DFT results

Within r2SCAN, the Cs2W2O7 (010) surface (space group P21/c) is found to have a surface formation energy of 0.17 J/m^2.

the Sc17TaMo2TcO36 (001) surface (space group P1) was studied in r2SCAN, where its surface formation energy equals 0.85 J/m^2.

Within r2SCAN+rVV10, the (110) surface of monoclinic BaBiO3 (space group C2/m) is found to have a surface formation energy of 0.84 J/m^2.

Within PBEsol, the (0001) surface of TiInB (space group P-6m2) is found to have a surface formation energy of 0.51 J/m^2.

the HfCl2 (11-20) surface (space group R3m) was studied in r2SCAN+rVV10, where its surface formation energy equals 0.90 J/m^2.

the Sr2Y2Sc6In4O3 (001) surface (space group I4/mmm) was studied in r2SCAN, where its surface formation energy equals 0.38 J/m^2.

Within r2SCAN, the V2W (21-30) surface (space group P-3m1) is found to have a surface formation energy of 2.99 J/m^2.

The (10-11) surface of Sc4InGa (space group P-6m2) was studied in r2SCAN, where its surface formation energy equals 1.44 J/m^2.

the CaPb2S3 (001) surface (space group C2/m) was studied in r2SCAN+rVV10, where its surface formation energy equals 0.53 J/m^2.

The (001) surface of UB2O6 (space group C2/c) was studied in r2SCAN+rVV10, where its surface formation energy equals 0.21 J/m^2.

The (112) surface of Cu2GaO4 (space group I41/amd) was studied in r2SCAN, where its surface formation energy equals 1.15 J/m^2.

the Hf3CO4 (0001) surface (space group R-3m) was studied in r2SCAN, where its surface formation energy equals 0.72 J/m^2.

the FeCo2B (011) surface (space group Pnma) was studied in r2SCAN, where its surface formation energy equals 2.67 J/m^2.

Within r2SCAN, the Ga2S3 (71-2) surface (space group C2/m) (remark: perhaps lowered by a distortion) is found to have a surface formation energy of 0.35 J/m^2.

Within r2SCAN+rVV10, the Be2GeTe4 (103) surface (space group P-42c) is found to have a surface formation energy of 0.54 J/m^2.

The (111) surface of Cu6InO8 (space group Fm-3m) was studied in r2SCAN, where its surface formation energy equals 0.83 J/m^2.

Within r2SCAN+rVV10, the HgIn6Te4 (011) surface (space group P-1) is found to have a surface formation energy of 0.41 J/m^2.

the K4RuSb3F24 (010) surface (space group Pmmm) was studied in r2SCAN, where its surface formation energy equals 0.16 J/m^2.

Within r2SCAN, the NaBiS2 (100) surface (space group Fd-3m) is found to have a surface formation energy of 0.27 J/m^2.

the Bi3ScO6 (10-10) surface (space group R-3) was studied in r2SCAN, where its surface formation energy equals 0.41 J/m^2.

The (100) surface of Ga4GeBiAs2 (space group Pmm2) was studied in r2SCAN, where its surface formation energy equals 0.62 J/m^2.

the Ag3PbZn4In(AsO4)6 (22-1) surface (space group C2) was studied in r2SCAN (remark: may be polar), where its surface formation energy equals 0.61 J/m^2.

Within r2SCAN, the Sc3SiSb (001) surface (space group I4/mmm) is found to have a surface formation energy of 0.48 J/m^2.

the NbV3O10 (012) surface (space group P21) was studied in r2SCAN (remark: perhaps lowered by a distortion), where its surface formation energy equals 0.62 J/m^2.

The (10-10) surface of W26C27 (space group P-6m2) was studied in r2SCAN, where its surface formation energy equals 3.37 J/m^2.

Within r2SCAN, the ZrIn2 (001) surface (space group I41/amd) is found to have a surface formation energy of 1.10 J/m^2.

the Cs6SnO (10-14) surface (space group R3m) was studied in r2SCAN+rVV10, where its surface formation energy equals 0.19 J/m^2.

The (10-17) surface of TlScO2 (space group R-3m) was studied in r2SCAN, where its surface formation energy equals 0.25 J/m^2.

Within r2SCAN+U, the Cu3Mn2Ta2O12 (100) surface (space group Pn-3) is found to have a surface formation energy of 1.77 J/m^2.

The (10-10) surface of Mg2Ni2Ta2O9 (space group P-3c1) was studied in r2SCAN, where its surface formation energy equals 1.29 J/m^2.

the Ca3Sn2O7 (142) surface (space group Amm2) was studied in r2SCAN, where its surface formation energy equals 1.22 J/m^2.

Within r2SCAN, the AgCuI2 (102) surface (space group I-42d) is found to have a surface formation energy of 0.11 J/m^2.